compound & case & theory & remark & isotropic ¹⁷O hyperfine coupling a [MHz] & axial ¹⁷O hyperfine coupling b (A∥ = a + 2b) [MHz] & net spin on the atom (in its Voronoi cell) [electrons] & net s spin on the atom (in its PAW sphere) [electrons] & net p spin on the atom (in its PAW sphere) [electrons] \\
\hline
ferroelectric orthorhombic hafnium(IV) oxide & Si dopant on a Hf site neighboring a Mg dopant on a Hf site (Si_Hf–Mg_Hf), charge -3, spin 1/2, about C1 symmetry, nucleus: O with 1 Si at 1.70 Å and 2 Hf at 2.08 to 2.23 Å, 1.7 Å from the atom with the most spin & HSE06 & the electron may be partly the host's own & -43.7 & -6.82 & 0.042 & 0.005 & 0.029 \\